DFT results

At the DFT (r2SCAN) level, Ga2Si2O7 (P-1) shows a total magnetic moment per atom of 0.0 μ_B/atom.